First-principles data

With r²SCAN with spin–orbit coupling, we obtain for Ba2SiP2 [#14] (remark: The undoped crystal's own electrons and holes change the coefficient by 10 μV/K or more up to 10¹⁸ per cm³ at 600 K and up to 10¹⁹ at 900 K, and the second set's often at heavier doping and lower temperature too. Those values, of which some even have their sign reversed, hang on the gap, and on giving electrons and holes the same relaxation time. r2SCAN usually makes a gap too narrow. HSE06 gives these bands a gap of 0.80 eV) an intrinsic S at T = 900 K along the principal axis with the smallest σ of 16 μV/K.

With r²SCAN+U, we obtain for Ni3Mn2VP6O24 [#1] a n(Ni 3d) per atom summed over filled states of 8.1, a Ni 3d-band center vs. VBM (occupied states) of -2.52 eV, a n(Mn 3d) per atom summed over filled states of 4.9, a Mn 3d-band center vs. VBM (occupied states) of -3.94 eV, a n(V 3d) per atom summed over filled states of 2.9 and a V 3d-band center vs. VBM (occupied states) of -4.84 eV.

With r2SCAN, we obtain for PdCoNi4Se8 [#216] a mean spins by Hirshfeld partitioning (Co) of 1.96 μB.

Calculations on a random alloy of Bi1.5Fe0.5S3 [P1] with r²SCAN+rVV10 (remark: The cell didn't keep the structure that is given, since its atoms moved up to 1.1 Å from their sites, so its values are those of a distorted form) yield a total spin moment per atom of 0.00 μB/atom.

With r²SCAN with spin–orbit coupling, we obtain for IrFe2Hf3 [#123] a Fe orbital magnetic moment (spin quantization axis along a) of 0.023 μ_B.

Calculations on PdN2F2 [#12] with r²SCAN+rVV10 and r²SCAN yield a m_pol (holes) of 6.0 m_0.

Calculations on Ir2MgSi2 [#139] with r2SCAN yield a modulus of the iridium nuclear quadrupole coupling e²Qq/h of 663 MHz and a highest nuclear quadrupole resonance frequency of iridium of 331 MHz.

With r2SCAN, we obtain for the Mössbauer hyperfine parameters of 193Ir in IrRh2La4 [#43] a ΔEQ(Ir) of -3.36 mm/s, a zz component of the Ir electric-field-gradient tensor in its principal axis system of -21.5 ×10²¹ V/m² and an EFG asymmetry parameter η at the Ir site of 0.30.

Calculations on the Mössbauer hyperfine parameters of 197Au in Au2CoLa4 [#12] with r2SCAN yield a ΔEQ(Au) of 1.33 mm/s, a zz component of the Au electric-field-gradient tensor in its principal axis system of 12.1 ×10²¹ V/m² and an EFG asymmetry parameter η at the Au site of 0.48.

Calculations on the In0.125Al0.25Ga0.625N/In0.125Al0.375Ga0.5N heterojunction, (10−10) orientation, at the in-plane lattice constant of GaN with HSE06 with spin–orbit coupling (remark: the electron barrier from the first layer into the second missed its lab check) yield a CBM of In0.125Al0.375Ga0.5N relative to In0.125Al0.25Ga0.625N of 0.086 eV.

Calculations on AuAgY2S4 [#187] with r²SCAN+rVV10 yield a zz component of the Au electric-field-gradient tensor in its principal axis system of -48.3 ×10²¹ V/m² and an EFG asymmetry parameter η at the Au site of 0.00.

With r²SCAN+rVV10 with HSE06 band edges, we obtain for an Al self-interstitial (Al(i)) in Al2Cs3Sb3 [#11] (in the growth that favours it most) a formation energy (charge -1, Fermi level at VBM) of 3.56 eV.

Calculations on CuO2F2 [#12] with r²SCAN+rVV10 yield a site-projected magnetic moment of Cu of 0.77 μ_B and a site-projected magnetic moment of F of 0.12 μ_B.

Calculations on Sb substituting for Ge (Sb(Ge)) in celsian-type Al2BaGe2O8 (site 8f at 0.08 0.37 0.52, in the growth that favours it most) with r²SCAN with HSE06 band edges yield an energy of defect formation with the Fermi level at the gap centre of 1.20 eV.

With r2SCAN, we obtain for the Mössbauer hyperfine parameters of 189Os in OsTmB4 [#55] an osmium nuclear quadrupole coupling e²Qq of 4.68 mm/s, a zz component of the Os electric-field-gradient tensor in its principal axis system of 6.57 ×10²¹ V/m² and an EFG asymmetry parameter η at the Os site of 0.60.

With r²SCAN+rVV10 with HSE06 band edges, we obtain for a HfSe3/BiITe van der Waals heterostructure a CBM of HfSe3 relative to BiITe of 0.095 eV.

Calculations on MnCaSrSe3 [#63] with r²SCAN with spin–orbit coupling yield an anisotropy constant K of 0.048 MJ/m³ and a magnetocrystalline energy of 0.047 meV per magnetic atom.

Calculations on Cl substituting for O (Cl(O)) in MgCa2O3 [#164] (site 2d at 1/3 2/3 0.85, in the growth that favours it most) with r²SCAN with HSE06 band edges (remark: further charges may be stable) yield an energy of defect formation with the Fermi level at the gap centre of 0.63 eV.

With r²SCAN with spin–orbit coupling, we obtain for GaRh4Cr3 [#139] an orbital magnetic moment of gallium with spins along c of -0.003 μ_B and a Ga orbital magnetic moment (spin quantization axis along a) of -0.001 μ_B.

Calculations on Ga4IrLa [#63] with r2SCAN yield a modulus of the iridium nuclear quadrupole coupling e²Qq/h of 192 MHz and a highest nuclear quadrupole resonance frequency of iridium of 98.3 MHz.

With r²SCAN+U, we obtain for Eu2O3H2 [#164] a Curie transition temperature of 58 K, a magnetic ordering temperature in the mean-field approximation of 87 K, a Curie–Weiss temperature of 87 K, a magnon energy bandwidth of 8.4 meV, a spin wave stiffness D of 8.7 meV Å² and a micromagnetic exchange constant of 0.52 pJ/m.

With r²SCAN+rVV10 with HSE06 band edges, we obtain for Fm-3m ZrO2(111) on R-3m GeSb2Te4(0001) (remark: this method missed its lab check) a CBM of ZrO2 relative to GeSb2Te4 of 1.90 eV.

Calculations on Ga3Fe2Ti3 [#189] with r2SCAN yield a mean spins by Hirshfeld partitioning (Fe) of 1.72 μB.

With r2SCAN, we obtain for ZnCu3Pt4 [#139] a zz component of the Pt electric-field-gradient tensor in its principal axis system of 7.23 ×10²¹ V/m² and an EFG asymmetry parameter η at the Pt site of 0.74.

With r²SCAN+rVV10, we obtain for the Mössbauer hyperfine parameters of 197Au in Au2BaSiS4 [#23] a ΔEQ(Au) of -4.70 mm/s, a zz component of the Au electric-field-gradient tensor in its principal axis system of -44.3 ×10²¹ V/m² and an EFG asymmetry parameter η at the Au site of 0.01.

Calculations on V4Ru3Ir [Pmmm] with r²SCAN with spin–orbit coupling yield an Ir orbital magnetic moment (spin quantization axis along b) of -0.037 μ_B and an orbital magnetic moment of iridium with spins along c of -0.033 μ_B.

Calculations on BiW4O12 [Fmmm] with r²SCAN+U yield a Drude plasma frequency of 2.88 eV, a root-mean-square Fermi velocity of 6.18 ×10⁵ m/s, a ρ0λ product of 39.2 ×10⁻¹⁶ Ω m², a smallest principal plasma frequency of 2.23 eV, a largest principal plasma frequency of 3.85 eV and a resistivity–mean free path product along the best axis of 23.3 ×10⁻¹⁶ Ω m².

With DD-RSH-CAM, we obtain for a missing As atom (v(As)) in BeGeAs2 [#122] a (+/0) donor level above the valence band of 0.20 eV, a (+/0) donor level below the conduction band of 1.10 eV, a (0/-) acceptor level above the valence band of 0.64 eV and a (0/-) acceptor level below the conduction band of 0.65 eV.

Calculations on Rh2MnMg [#123] with r²SCAN with spin–orbit coupling yield an orbital magnetic moment of manganese with spins along c of 0.022 μ_B, an orbital magnetic moment of rhodium with spins along c of 0.002 μ_B, a Mn orbital magnetic moment (spin quantization axis along b) of 0.020 μ_B and a Rh orbital magnetic moment (spin quantization axis along b) of -0.004 μ_B.

Calculations on CrV2S6 [P2/c] with r²SCAN+rVV10 shifted to the HSE06 gap yield a photon energy hν at the 10 per micron onset of direct absorption of 1.01 eV.

Calculations on holes in Lu2O3 [#167] with HSE06 with spin–orbit coupling yield an absolute Seebeck coefficient S(T = 900 K) at doping level N = 1e+18 cm⁻³ of 909 μV/K, an absolute Seebeck coefficient S(T = 900 K) at doping level N = 1e+19 cm⁻³ of 710 μV/K, an absolute Seebeck coefficient S(T = 900 K) at doping level N = 1e+20 cm⁻³ of 512 μV/K and an absolute Seebeck coefficient S(T = 900 K) at doping level N = 1e+21 cm⁻³ of 313 μV/K.

With r2SCAN, we obtain for the Mössbauer hyperfine parameters of 193Ir in Ir2TiSr6O12 [#12] a ΔEQ(Ir) of 2.26 mm/s, a zz component of the Ir electric-field-gradient tensor in its principal axis system of 13.7 ×10²¹ V/m² and an EFG asymmetry parameter η at the Ir site of 0.64.